First-principles data

Crystal & Symmetry & System & Functional & WF [eV] \\
\hline
zeta′-Au5Sn & - & (0001) face, outermost layer Au2Sn, subsurface 3 Au & r²SCAN & 4.70 \\
Sc4Ni3Zn & P4/mmm & (100) surface, ending in Sc2Ni2 over Sc2NiZn & r²SCAN & 3.48 \\
Bi4As3S & No. 6 & (001) face, outermost layer Bi, subsurface 2 As & r2SCAN+rVV10 & 3.77 \\
HfCrC & No. 189 & (10-10) face, outermost layer Hf, subsurface C & r²SCAN & 3.96 \\
Ru2Zn3Sn2 & Pnma & (101) surface, ending in Zn over Zn and Zn & r²SCAN & 4.15 \\
CaP4 & No. 14 & (001) face, outermost layer a half-occupied layer of Ca, subsurface P & r²SCAN & 3.57 \\
Y2Zr3Zn2 & No. 160 & (10-11) face, outermost layer a half-occupied layer of Zr, subsurface Zn and Y & r²SCAN & 3.13 \\
HfTiP & No. 189 & (0001) face, outermost layer Hf3P, subsurface Ti3P2 & r²SCAN & 3.90 \\
Yb2Pb & No. 194 & (11-20) face, outermost layer Yb2Pb, subsurface Yb2Pb & r²SCAN & 3.22 \\
Gd3Co2Ge4 & No. 12 & (001) face, outermost layer a half-occupied layer of Ge, subsurface Gd & r²SCAN & 3.54 \\
Dy3Cu4Sn4 & No. 71 & (011) face, outermost layer DyCu, subsurface Sn & r²SCAN & 3.98 \\
CaVO3 & No. 167 & (01-12) face, outermost layer O, subsurface V & r²SCAN & 4.29 \\
YbCuSi & No. 194 & (0001) face, outermost layer CuSi, subsurface Yb & r²SCAN & 4.89 \\
Pt2Ga3 & No. 164 & (01-11) face, outermost layer Ga, subsurface Pt & r²SCAN & 4.47 \\
V2FePt3 & Cmmm & (010) surface, ending in VPt over FePt & r²SCAN & 4.63 \\
Rh8Zn5B4 & No. 65 & (130) face, outermost layer Zn, subsurface Zn and Rh & r²SCAN & 4.70 \\
rutile NbO2 & - & (001) face, outermost layer NbO2, subsurface NbO2 & r²SCAN & 3.30 \\
ErZn12 & No. 139 & (101) face, outermost layer Zn, subsurface ErZn4 & r²SCAN & 4.10 \\
NbFe6Ge6 & P6/mmm & (10-10) surface, ending in 2 Ge over 4 Fe & r²SCAN & 4.61 \\
YFeCoB2 & No. 119 & (103) face, outermost layer Fe, subsurface YB2 & r²SCAN & 4.01 \\
hexagonal YPdAl & P-62m & (11-21) surface, ending in 2 Pd over 2 Y & r²SCAN & 3.51 \\
GdNiIn2 & No. 63 & (010) face, outermost layer Gd, subsurface 2 In & r²SCAN & 3.12 \\
1T-CoTe2 & - & (0001) face, outermost layer Te, subsurface Co & r2SCAN+rVV10 & 5.11 \\
VAu2 & Immm & (011) surface, ending in Au over Au & r²SCAN & 4.44 \\
Sr2As & No. 139 & (101) face, outermost layer Sr, subsurface As & r2SCAN+rVV10 & 2.62 \\
SrRhGe3 & No. 107 & (101) face, outermost layer a half-occupied layer of Sr, subsurface Ge and Ge & r²SCAN & 2.73 \\
GdNi3 & No. 166 & (10-11) face, outermost layer Gd, subsurface Ni & r²SCAN & 2.93 \\
Er5Au2Bi & No. 140 & (001) face, outermost layer 2 Er, subsurface ErAu2 & r²SCAN & 3.02 \\
SrRu3O12 & R3c & (0001) surface, ending in 3 O over 3 O and 3 Ru & r²SCAN & 6.12 \\
Sc4Pt5In & P4/mmm & (001) surface, ending in half a plane of In over Pt & r²SCAN & 3.97 \\
Sc4Mg3Ga & No. 123 & (001) face, outermost layer Sc, subsurface Mg & r²SCAN & 3.11 \\
Heusler ScPd2Al & Fm-3m & (100) surface, ending in 2 Pd over ScAl & r²SCAN & 4.65 \\